Q: What does PBE give for N-site C (CN) (site 4 of 4) in Hf2Ti5N7 [C2/m, no. 12] (dopant: C, 7.14%)?
A: The density of states within about 0.4 eV of the Fermi level is 0.380 states/eV per atom.

Task: estimate the PBE result for Na7W [Pm-3, no. 200] (remark: doubtful).
Answer: density of states within about 0.4 eV of the Fermi level 1.218 states/eV per atom

Task: estimate the r²SCAN result for Nb substituting for Zr in ZrTi2N3 [P-3m1] (25% Nb).
Answer: density of states within about 0.4 eV of the Fermi level 0.401 states/eV per atom

Q: What does rev-vdW-DF2 give for Al substituting for Ti in TiMoS4 [P-6m2] (1 in 4)?
A: The density of states within about 0.4 eV of the Fermi level is 0.221 states/eV per atom.